DFT results

At the ωB97M(2)//PBE0-D3(BJ) level, the gas-phase reaction GeH3(SiH3) → GeH2(SiH3) + H shows a BDE at 298 K of 344.9 kJ/mol.
According to B2GP-PLYP-D3(BJ)//ωB97X-D3(BJ), the reaction MoClBr(g) → MoCl(g) + Br(g) (remark: not checked against measurements) has a BDE at 0 K of 3.39 eV.
According to RPBE at r2SCAN's lattice, Sr_Hf-N_O in hafnium zirconate (space group Pc) (polar orthorhombic phase, Hf and Zr in alternate (001) planes, charge 0, at a 3-fold site of O, C1 symmetry, local vibrational mode: the only one, mainly a stretch of O-N) (remark: its lab check passed, but had no case like this) has a harmonic vibrational wavenumber of 992 cm-1.
According to PW6B95-D3(BJ)//ωB97X-D3(BJ), the vapor-phase conversion of IrH(CO)3 into IrH2(SiHCl2)(CO)3 via SiH2Cl2 oxidative addition (remark: the same calculation in ωB97M-V missed its lab check on transition metals' reaction enthalpies) has a Δ_rH(298 K) of -115.7 kJ/mol.
According to r2SCAN+rVV10 with HSE06 band edges, the point defect Sn_As in arsenic(III) selenide (space group C2/m) (on the 4i site with 6 Se neighbours at a mean 2.68 Å) (remark: may be too deep; only probably shallow; this method missed its lab check) has a (+1/0) level relative to the valence band maximum of 0.96 eV and a (+1/0) level's depth below the conduction band minimum of 0.10 eV.
According to r2SCAN-D4//ωB97X-D3(BJ), the prereaction complex for the insertion IrCl(CO)3(g) + SiH2(g) → Ir(SiH2Cl)(CO)3(g) (singlet) (remark: not checked against measurements) has a H(298 K) − ΣH(free reactants, 298 K) of -180.9 kJ/mol.
According to PBE0-D3(BJ) on r2SCAN+rVV10 geometries, the reaction La-O + HF → La-F + H-O of one molecule with one La-O bond in LaAlO3 glass (at one 2.79 Å bond picked for a low transition state, with the attacked La bonded to 6 O, and the leaving O to 4 La at angles of 87°, 127° and 130° to the bond) (remark: a learned potential made the glass; the molecule falls apart with no barrier; the attacked bond doesn't fully break) has a calculated band gap E_g of the simulation cell (Γ point, product) of 6.14 eV.
At the r2SCAN-D4//ωB97X-D3(BJ) level, the gas-phase dissociative electron attachment e⁻ + SiCpF3 → SiF3⁻ + Cp (remark: not checked against measurements) shows a thermodynamic threshold (T = 0 K) of 1.07 eV.
According to r2SCAN, an O atom (bonded to 2 In and 2 Zn; 2.98 Å from the defect) at an O vacancy holding two H (charge +2; as one H on metal and a hydroxyl; the missing O was bonded to 2 In, 1 Ga and 1 Zn; nearest metals Ga at 1.9 Å, In at 2.2 Å, In at 2.6 Å, Zn at 2.6 Å and Zn at 3.5 Å) in low-density amorphous structure of InGaZnO4 at 4.75 grams per cubic centimetre (remark: not checked against measurements; a learned potential made the glass; without the cell's charged background, about 0.2 eV higher per unit of positive charge; with the core hole its sign may differ) has an initial-state chemical shift of the O 1s binding energy from its mean in the defect-free film of 0.58 eV and a defect-induced initial-state shift in the O 1s binding energy of the same atom of 0.45 eV.
At the r2SCAN + harmonic transition-state theory level, diffusion of interstitial H in zirconium disilicide (space group Cmcm) (no tunneling, in the fastest direction, along [100]) (remark: not checked against measurements; most of the impurity would be trapped at vacancies, so a measured diffusivity would be lower) shows a log10 diffusivity (m²/s, T = 100 °C) of -10.5, a log10 diffusivity (m²/s, T = 400 °C) of -8.5, a log10 diffusivity (m²/s, T = 800 °C) of -7.6, an activation energy for diffusion from the Arrhenius slope at 400 °C of 0.33 eV and a log10 D_0 (D_0 in m²/s, T = 400 °C) of -6.0.
According to transition-state theory on ωB97M-V//PBE0-D3(BJ) with Lindemann falloff, the gas-phase reaction Zn(C2H5)Cl → ZnHCl + C2H4 (remark: this method missed its lab check on main-group rates) has a common logarithm of the gas-phase rate coefficient in s⁻¹ at 300 °C, N2 pressure 100 Pa of -7.1.
According to optB88-vdW//r2SCAN+rVV10, the reaction OH* + aniline → NHPh* + H2O on model ruthenium native oxide, disordered RuO2 on Ru(0001), OH density 3.8 per nm² (1.57 nm² cell) (remark: not checked against measurements; its electronic state is in doubt; one patch of a glass that a learned potential made) has a reaction energy from the separated reactants to the adsorbed products of -0.83 eV, a reaction energy from the separated reactants to the separated products of 0.00 eV and an energy of desorption of the volatile product of 0.84 eV.
According to transition-state theory on optB88-vdW//r2SCAN+rVV10, the reaction EtOH → OEt* + H* (by O-H scission; EtOH = ethanol) on a-HfO2 (6.7 OH/nm²) (1.19 nm² cell, gas at 10 Pa) (remark: r2SCAN+rVV10 missed its lab check on sticking probabilities; one patch of a glass that a learned potential made; the product can fall back, so it assumes a further step that takes 1 s; with estimated vibrations) has a log₁₀ of the net reaction rate per surface site (s⁻¹) at 150 °C, side reactions ignored of -1.8, a log₁₀ of the net reaction rate per surface site (s⁻¹) at 250 °C, side reactions ignored of -3.8, a log₁₀ of the net reaction rate per surface site (s⁻¹) at 350 °C, side reactions ignored of -5.3 and a log₁₀ of the net reaction rate per surface site (s⁻¹) at 450 °C, side reactions ignored of -6.5.
According to HSE06-D3(BJ)//r2SCAN+rVV10, the reaction Co(Me2amd)* + Cl* → Co vacancy + CoCl(Me2amd)(g) (Me2amd = N,N'-dimethylacetamidinate) at a top Co atom (originally bonded to 5 Cl) on CoCl2(10-14) (1.49 nm² cell) (remark: not checked against measurements; another spin state is close in energy) has an E_des of the etch product of 2.87 eV.
At the HSE06 (relaxed in HSE06) level, O at an interstitial site in amorphous In-Zn oxide (In:Zn = 1:1 at. ratio) (at a site where it rests at charge 0 as a peroxide ion, with O bonded to In at 2.16 Å, In at 2.16 Å, and O bonded to Zn at 2.01 Å, In at 2.23 Å, Fermi level at the conduction band minimum, against ½O2) (remark: a learned potential made the glass; not checked against measurements, and a related check on crystals missed; one site in one model) shows a formation energy in charge state 0 of 0.66 eV, a formation energy in charge state -1 of 0.69 eV and a formation energy in charge state -2 of -0.39 eV.
At the LDA level, rutile TiO2 with 1 Sc for Ti and 1 Cl for O in 8 formula units (lowest arrangement found, stress-free, space group Cm, the ideal rutile cell's axes a ≤ b, single domain at 0 K and fixed strain) (remark: the same calculation in r2SCAN+rVV10 missed its lab check; the cell is polar, so this may be a frozen ferroelectric's response; undoped rutile TiO2 comes out much too soft) shows a static relative permittivity ε_r (lowest principal value) of 33.7, a second-largest principal static dielectric constant of 60.5 and a static dielectric constant κ along the highest-permittivity principal axis of 149.
At the RPBE//r2SCAN+rVV10 level, the reaction SiMe2Cl2 → SiC2H6* + Cl* + Cl* (in which further bonds part too; SiMe2Cl2 = dichlorodimethylsilane) on bare tungsten(110) (1.13 nm² cell) (remark: r2SCAN+rVV10 missed its lab check on barriers) shows a surface reaction barrier starting from the adsorbed state of 0.55 eV and a transition-state energy referenced to the reactants at infinite separation of 0.95 eV.
At the RPBE-D3//r2SCAN+rVV10 level, HCl on the Ge(100)-(2×1):Cl surface, one Cl on every dimer atom (coverage 0.78 per nm², intact) (remark: not checked against measurements) shows a binding energy to the surface (negative if bound) of -0.14 eV.
At the HSE06 level, the point defect Ir_Ti in anatase titania shows a distance between Ir and its nearest neighbor O in the +1 charge state of 1.89 Å, an off-center distance of the Ir dopant, charge state +1 of 0.04 Å, a distance between Ir and its nearest neighbor O in the 0 charge state of 1.91 Å, an off-center distance of the Ir dopant, charge state 0 of 0.04 Å, a distance between Ir and its nearest neighbor O in the -1 charge state of 2.01 Å and an off-center distance of the Ir dopant, charge state -1 of 0.01 Å.
At the optB88-vdW//rev-vdW-DF2 level, the surface reaction Al(CH3)3(ads) + CuI(ads) → Al(CH3)3I(ads) + Cu(ads) on Al-terminated θ-CuAl2(001) (remark: this method puts whole depositions too far uphill; the surface itself rearranges) shows an energy change of the surface reaction, each species adsorbed on its own of 0.37 eV.
At the r2SCAN level, O solute at the CSL-matched Ir(111)‖Ti(0001) interface (one solute atom per 1.02 nm², matched at 16:13 surface cells, rotated by 13.9°, Ti strained by 2.7% and 2.7%) (remark: this method missed its lab check; an idealized interface, with no sites tried inside the Ti; the interface's composition is only metastable; a lower structure may exist; a lower, rearranged form isn't counted; the conductor would break within itself first) shows a Rice-Wang strengthening energy per solute atom (positive = strengthening, negative = embrittling), solute remaining on the Ti surface of -1.25 eV and a ΔW_sep (solute on the Ti fracture surface) of -0.20 J m-2.
At the optB88-vdW//rev-vdW-DF2 level, the reaction CH2C* → CHC* + H* on Si-terminated CoSi2(111) (remark: not checked against measurements) shows an energy change of the surface reaction, each species adsorbed on its own of 0.19 eV.
According to optB88-vdW//rev-vdW-DF2, Ta–F bond cleavage in adsorbed TaF, leaving Ta* and F*, on Al3Ta(110) with Al termination (remark: this method puts whole depositions too far uphill) has an energy change of the surface reaction, each species adsorbed on its own of 0.62 eV.
At the detailed balance with unit sticking on optB88-vdW//rev-vdW-DF2 level, AlCl2F surface species on an Al3Ti(110) slab with aluminum termination (remark: the same calculation in rev-vdW-DF2 missed its lab check on binding energies) shows a base-10 logarithm of the desorption rate constant in s⁻¹ at 200 °C of -5.0, a base-10 logarithm of the desorption rate constant in s⁻¹ at 300 °C of -1.2 and a base-10 logarithm of the desorption rate constant in s⁻¹ at 400 °C of 1.5.